Task: estimate the LAK on r²SCAN geometries result for an O atom (bonded to 1 In and 2 Ga at 1.85 to 2.15 Å) in amorphous indium gallium oxide with an atomic In:Ga ratio of 1:2 (melt-quench model no. 5, without defects) (remark: such values missed their lab check; a learned potential made the glass).
Answer: nuclear quadrupole coupling constant C_Q of ¹⁷O 5.17 MHz

Task: estimate the optB88-vdW on rev-vdW-DF2 geometries result for an ordered monolayer of the phosphonic acid C8H19O3P (R-PO(OH)2 → RPO3H* + H*, R = octyl, H* on a surface anion) on bare GaN(10-10) (4.06 molecules per nm², 2 per cell) (remark: not checked against measurements; protons moved, so the layer isn't quite the equation's product).
Answer: monolayer formation energy per molecule from the uncoated substrate and the vapor (negative values favorable) -5.29 eV

Task: estimate the HSE06 ΔSCF on r²SCAN geometries result for a sulfur divacancy (VS–VS) in zinc-blende ZnS (charge -2, atom: Zn with 2 S at 2.41 to 2.52 Å and 2 Zn at 2.56 to 2.58 Å, 2.2 Å from the defect) (remark: such values missed their lab check, which had only other elements).
Answer: Zn 2p XPS chemical shift relative to the defect-free host -1.08 eV

Task: estimate the rev-vdW-DF2 result for RhCp adsorbed on Rh(100).
Answer: q_Bader(ads) 0.22 e, work function shift on adsorption at 1 adsorbate per 1.16 nm² -0.83 eV and harmonic ν_max of the adsorbate 3162 cm^-1

Task: estimate the r2SCAN result for C diffusion along the Cu(111)/Ti-terminated TiN(111) coincidence interface (lattices matched 4:3 by surface cells, in-plane rotation 30°, TiN lattice strained to fit by -2.4% and -2.4%) (remark: this method missed its lab check; an idealized interface).
Answer: total activation energy for diffusion along [-101] 0.97 eV, total activation energy for diffusion along [1-21] 0.97 eV, minimum activation energy over directions, referenced to bulk diffusion -0.19 eV and Ea,gb(min) − Ea,bulk + ΔE_seg -2.53 eV

Task: estimate the r2SCAN result for an yttrium–vacancy defect pair (YAl–VAl) in alpha-aluminium oxide (charge -3, atom: Al with 6 O at 1.79 to 2.00 Å, 2.5 Å from the defect).
Answer: ground-state partial charge on aluminum from Bader analysis 2.51 e and change in Al Bader charge relative to the perfect crystal 0.00 e

Q: What does r²SCAN+rVV10 give for the reaction In(PEt3)* + 3 F* → In vacancy + InF3(PEt3)(g) at a top In atom (originally bonded to 6 F) on (01-12)-oriented InF3 surface (1.17 nm² surface cell) (remark: not checked against measurements)?
A: The E_des of the etch product is 4.83 eV.

Task: estimate the HSE06 result for isolated boron adatom on an unsupported 2H-MoTe2 monolayer.
Answer: highest stable charge state 1 e and lowest accessible stable charge state q -1 e

Q: What does HISS give for Al on Si's site next to interstitial C in diamond cubic Si in Fd-3m (net spin 1 μB at charge 0 and 0 μB at charge -1, in a metastable form at charge 0)?
A: The configuration coordinate displacement ΔQ for the 0/-1 transition is 0.97 amu^½ Å and the largest shift in atomic position between the relaxed 0 and -1 charge states is 0.10 Å.

Task: estimate the transition-state theory with Eckart tunneling on ωB97M-V//ωB97X-D3(BJ) result for the gas-phase protolysis HfI4 + (CH3)2NNH2 → Hf(CH3N(CH3)NH)I3 + HI (remark: this method missed its lab check on rates).
Answer: log10(k∞/cm³ molecule⁻¹ s⁻¹) at 100 °C -15.8, log10(k∞/cm³ molecule⁻¹ s⁻¹) at 200 °C -15.7, log10(k∞/cm³ molecule⁻¹ s⁻¹) at 300 °C -15.6 and log10(k∞/cm³ molecule⁻¹ s⁻¹) at 400 °C -15.5

Task: estimate the RPBE//r²SCAN+rVV10 result for the etch step (*O)HfF3 + HF(g) + H2O(g) → *OH + HfF4(g) + H2O(g) (HF breaking the last Hf-O back bond, with H2O as the proton's relay; once the site has reacted with 2 HF; Hf in place of the reacting Si atom; the site also has a dative bond to *OH) on (101)-oriented α-cristobalite SiO2 with 4.9 single surface silanol groups per square nanometer (1.63 nm² surface cell) (remark: r2SCAN+rVV10 missed its lab check on barriers; a barrierless path may exist; a higher saddle may lie on the way; the reference surface relaxed to a lower form; the saddle covers only a later part of the step; the saddle covers only part of the step).
Answer: reverse activation energy relative to the adsorbed products 0.83 eV

Q: What does LDA on r²SCAN+rVV10 geometries give for a shorted capacitor of polar (Pca21) HfO2 (001) between W(110) electrodes (8 cation planes thick, bcc W strained to fit the film, abrupt single-domain model, polarization counted from cubic fluorite, with 1/2 O removed and 1/2 N added for each outermost cation at its top interface, at the top electrode) (remark: the same calculation in r2SCAN+rVV10 missed its lab check; includes any change in the interface's bonding)?
A: The ΔφBn on switching P from pointing toward the electrode to pointing away from it is 0.33 eV.

Q: What does harmonic transition-state theory on r²SCAN+rVV10//rev-vdW-DF2 give for the conversion of Ru(acac)2(CO)2* to co-adsorbed Ru(acac)(CO)2* and acac* on Ru(10-15) covered beforehand with 10.6 B per nm² (1.69 nm² cell, acac: acetylacetonate) (remark: the same calculation in rev-vdW-DF2 missed its lab check on clean surfaces' barriers; the surface itself rearranges; the barrier may be too high, as the path starts above the reactants' lowest state; the search may have missed a lower arrangement of the layer; DFT didn't follow the whole path; may be too fast, as any rise to the separated fragments isn't counted)?
A: The log10 of the rate constant of the forward reaction in s⁻¹ at 200 °C is 6.2, the log10 of the rate constant of the forward reaction in s⁻¹ at 300 °C is 7.2 and the log10 of the rate constant of the forward reaction in s⁻¹ at 400 °C is 8.0.

Q: What does binary-encounter-Bethe (BEB) theory on G0W0 levels//ωB97X-D3(BJ) give for gaseous Mo(NtBu)2(NH2) (name: amidobis(tert-butylimido)molybdenum) (remark: not checked against measurements)?
A: The total electron impact ionisation cross-section at 50 eV is 35.4 Å², the total electron impact ionisation cross-section at 70 eV is 37.2 Å², the total electron impact ionisation cross-section at 100 eV is 36.0 Å², the total electron impact ionisation cross-section at 200 eV is 28.4 Å², the total electron impact ionisation cross-section at 500 eV is 16.6 Å² and the total electron impact ionisation cross-section at 1000 eV is 10.1 Å².

Q: What does HSE06 on r²SCAN geometries give for an O atom (bonded to 2 Ga and 2 Zn; to 2 Ga and 1 Zn without the defect; 3.06 Å from the defect) at interstitial H (charge +1; as a hydroxyl; nearest metals Ga at 2.4 Å, Zn at 2.7 Å, Ga at 2.8 Å, Zn at 2.8 Å and Ga at 3.4 Å) in amorphous gallium zinc oxide with an atomic Ga:Zn ratio of 1:1 (remark: such values missed their lab check; a learned potential made the glass)?
A: The nuclear quadrupole coupling constant C_Q of ¹⁷O is 2.34 MHz.

Q: What does RPBE ΔSCF on r²SCAN+rVV10 geometries give for an N atom (bonded to 2 C and Zr, and to Al of the surface; one of 2 alike) of intact adsorbed Zr(NMe2)4 on clean Al(111) (coverage 0.91 × 10¹⁴ cm⁻²) (remark: not checked against measurements)?
A: The N 1s binding energy plus the adsorbate-free surface's work function, minus the 1s binding energy of N bonded to 2 C and Zr in gas-phase Zr(NMe2)4 is -0.20 eV.

Q: What does r²SCAN+rVV10 give for a bilayer of SnSSe (Se-Sn-S from the bottom) on SnSe2 in AbC AcB stacking (atomic planes listed from the bottom, A/B/C for anions, layers strained to share one in-plane unit cell) (remark: not checked against measurements)?
A: The interlayer distance between facing atomic planes is 3.136 Å, the electrostatic potential offset between vacuum plateaus (top minus bottom) is -291.7 mV, the interlayer shear mode of rigid layers is 16.6 cm^-1, the LB mode frequency (rigid-layer approximation) is 27.3 cm^-1 and the transferred electron density Δn (bottom layer → top layer) is -0.16 ×10¹² cm⁻².

Task: estimate the r²SCAN+rVV10 result for the reaction As-Se + HCl → As-Cl + H-Se of one molecule with one As-Se bond in amorphous As2Se3 (at one 2.42 Å bond picked as typical, with the attacked As bonded to 3 Se, and the leaving Se to 2 As at an angle of 100° to the bond, with the molecule beside it, before it reacts) (remark: a learned potential made the glass).
Answer: As(attacked)–Se(leaving) distance 2.49 Å, r(As_attacked–Cl_molecule) 3.33 Å, interatomic distance between the reacting molecule's Cl and the migrating H 1.35 Å and separation between the departing selenium and the hydrogen being transferred 2.02 Å

Q: What does r²SCAN+rVV10 give for a Cl atom (bonded to Si; one of 3 alike) of intact adsorbed Si2Cl6 on monoclinic ZrO2(-111) hydroxylated to 4.5 bridged OH groups/nm² (coverage 0.75 × 10¹⁴ cm⁻²) (remark: partly dissociated, with a bond stretched by over 18%; a bond of the surface opens)?
A: The bond distance R(Cl–Si) is 2.04 Å and the height above the topmost non-hydrogen atom of the adsorbate-free surface is 4.6 Å.

Task: estimate the r2SCAN result for GaAs in F-43m (in shear on (111) along [1-10], other stresses relaxed) (remark: this method missed its lab check).
Answer: ideal shear strength τ_max (first peak of true stress vs. strain) 7.37 GPa and theoretical strength as a fraction of the shear modulus (τth/μ) 0.190

Task: estimate the HSE06 on r²SCAN geometries result for lithium interstitial at the P-core 30-degree Shockley partial in indium(III) phosphide (InP) in F-43m, No. 216 (Burgers vector 1/6⟨112⟩, line along ⟨110⟩, glide plane (111), core structure: glide set, with its core atoms paired along the line, one defect per 16.7 Å of line) (remark: not checked against measurements; includes the potential of a charged line, which depends on the cell).
Answer: +1/-1 charge-state transition energy at the dislocation core, referenced to the bulk valence band edge 0.83 eV

Q: What does r²SCAN-D4//ωB97X-D3(BJ) give for the formation of V(OH)Cl3I from VOCl3 and HI via gas-phase addition (remark: not checked against measurements)?
A: The ΔHr(T = 298 K) is 53.6 kJ/mol.

Q: What does HSE06 ΔSCF give for an O atom (bonded to 2 Zn at 1.97 to 2.05 Å and 2 In at 2.15 to 2.30 Å; 2.7 Å from the defect's centre; 6.9 Å into the amorphous InGaZnO4 from the interface) at an O vacancy with added F (charge +1; 6.0 Å into the amorphous InGaZnO4 from the interface) in a stack of amorphous InGaZnO4 with an amorphous Al2O3 overlayer (remark: atoms' shifts narrowly missed their lab check; one small model of the interface; includes a wider rearrangement of the stack)?
A: The O 1s chemical shift from the average binding energy in the bulk-like region of the amorphous InGaZnO4 in the absence of the defect is 0.18 eV.

Task: estimate the HSE06 on r²SCAN geometries result for a Zn atom (bonded to 4 O; 3.64 Å from the defect) at an O vacancy (charge 0; the missing O was bonded to 1 Ga and 3 Zn; nearest metals Ga at 1.6 Å, Zn at 1.7 Å, Zn at 1.9 Å, Zn at 2.4 Å and Zn at 3.4 Å) in In-Ga-Zn oxide (amorphous, 2:1:3 metal atomic ratio) (remark: such values missed their lab check; a learned potential made the glass).
Answer: ⁶⁷Zn quadrupolar coupling constant C_Q 19.2 MHz

Task: estimate the HSE06 result for gold in an interstitial position (Au(i)) in MgZnO2 in Pmc21, No. 26 (ordered compound, μi set to the pure elements) (remark: a lower state may be missing; not checked against measurements).
Answer: lowest-formation-energy charge state at midgap 1 e and E_form at the VBM (q = +2) 1.70 eV

Q: What does DD-r²SCAN give for a beryllium–chlorine defect pair (BeGa–ClO) in beta-gallia in C2/m, No. 12 (global-minimum configuration found for each charge state) (remark: the supercell may bias an open shell's anisotropy; not checked against measurements)?
A: The ∂E^f/∂ε_biax, (001) plane, tensile ε > 0, q = +1, EF = VBM is -12 meV/% and the formation energy change per unit tensile strain under [100] uniaxial stress, q = +1, EF at the valence band maximum is -10 meV/%.

Q: What does r²SCAN+rVV10 give for the reaction SnH3* + H* → SnH2* + H2(g) (elimination from an adsorbed fragment; the group's H leaves with the other site's H) at neighbouring atoms of two dimers in one row (Ge-SnH3 and Ge-H) on H-terminated Ge(001)-(2×1) except at the reaction site (2.56 nm² surface cell)?
A: The TS distance between the two H atoms that become bonded is 0.77 Å, the transition-state interatomic distance of the Sn–H bond broken in the reaction is 2.65 Å, the transition-state interatomic distance of the Ge–H bond broken in the reaction is 2.48 Å and the lower bound on the imaginary frequency of the transition state is 190 cm^-1.

Q: What does HSE06 give for substitutional silver on the silicon site (AgSi) in beta-silicon nitride in P63/m, No. 176 (charge -2, spin 1/2, about Cs symmetry, nucleus: Si with 4 N at 1.67 to 1.74 Å, 3.06 Å from the atom with the most spin) (remark: the isotropic part lacks core polarization)?
A: The ²⁹Si isotropic hyperfine coupling constant is 6.41 MHz and the axial component b of the ²⁹Si hyperfine tensor (A∥ = a + 2b) is -1.98 MHz.

Q: What does HSE06 give for Lu on Hf's site next to Ti on Hf's site in monoclinic HfO2 in P21/c (charge 0, spin 1/2, about C1 symmetry, nucleus: O with 3 Hf at 2.04 to 2.18 Å, 2.74 Å from the atom with the most spin)?
A: The ¹⁷O principal hyperfine coupling constant (smallest in magnitude) is -0.67 MHz, the ¹⁷O principal hyperfine coupling constant (middle by magnitude) is -1.07 MHz, the ¹⁷O principal hyperfine coupling constant (largest in magnitude) is -23.5 MHz and the core-polarisation term of the isotropic ¹⁷O HFCC is 6.27 MHz.

Task: estimate the r2SCAN result for an O atom (bonded to 3 In and 1 Zn; 3.31 Å from the defect) at an O vacancy with one H 2.1 Å away (charge -1; as H on metal; the missing O was bonded to 3 In; the metals nearest to the vacant site are In at 1.7 Å, In at 1.8 Å, In at 2.2 Å, In at 3.6 Å and In at 3.9 Å) in amorphous In-Zn oxide (In:Zn = 5:1) (remark: not checked against measurements; a learned potential made the glass; the structure isn't a minimum in HSE06; metals trap two of the electrons, and in HSE06 such forms are almost never as stable as charge +1; without the cell's charged background, about 0.2 eV higher per unit of positive charge; with the core hole its sign may differ).
Answer: ΔEB(O 1s, initial state) with respect to the pristine-film O average -0.06 eV and initial-state chemical shift of the O 1s XPS binding energy from the same atom's defect-free value -0.12 eV

Task: estimate the rev-vdW-DF2 result for the reaction SiH3CH3* → CH3* + SiH3* on Si-terminated Mo3Si(110) precovered with 5.9 I per nm² (1.35 nm² cell) (remark: this method missed its lab check on clean surfaces' barriers; an adsorbed state may be short-lived; the layer rearranges into a higher form than its reference, and a lower one may exist).
Answer: reverse barrier referenced to the products adsorbed separately 0.26 eV

Task: estimate the r²SCAN+rVV10 result for an M-phase (P21/c) HfO2 (-111) film with 6 layers of metal ions and vacuum on both sides (2×1 cell, bare, 1 Si_Hf per 87 Å² cell, dopants in the second cation layer) (remark: not checked against measurements).
Answer: mean bond-vector displacement upon doping in cation plane 1 from the face nearest the dopants 0.08 Å, mean bond-vector displacement upon doping in cation plane 2 from the face nearest the dopants 0.16 Å, mean bond-vector displacement upon doping in cation plane 3 from the face nearest the dopants 0.07 Å, mean bond-vector displacement upon doping in cation plane 4 from the face nearest the dopants 0.03 Å, mean bond-vector displacement upon doping in cation plane 5 from the face nearest the dopants 0.01 Å and mean bond-vector displacement upon doping in cation plane 6 from the face nearest the dopants 0.00 Å